{"formula": "bare monoclinic HfO2(-111)", "case": "surface Hf atom (bonded to 6 O, and to O of the adsorbate; 1.3 Å below the adsorbate-free surface's top heavy atom) beside intact adsorbed EtOH, coverage 0.76 per nm²", "xc": "PBEsol ΔSCF on r2SCAN+rVV10 geometries", "remark": "its lab check passed, but had no case like this; less sure for a transition metal in a compound", "Hf 4f7/2 core-level shift with respect to the substrate line [eV]": 0.06}